Simulation summary

## ScBN2 (Pna2_1)
rev-vdW-DF2 results
remark: doubtful: it includes the strain energy of another functional's geometry
E_f: -1.28 eV/atom

## potassium beryllium cobalt fluoride KBe3CoF9 (P-6c2)
r2SCAN meta-GGA results
net spin moment: 0.21 μ_B/atom

## Ga4TeSeS2 (P3m1)
GW (G0W0 from PBE) results
calculated lowest direct bandgap: 1.293 eV

## calcium indium selenide CaIn2Se4 (I-4)
PET-MAD-S 1.6+D3(BJ) (machine-learned potential) results
lowest q = 0 optical phonon frequency ν_opt (minus sign if imaginary): 72.07 cm-1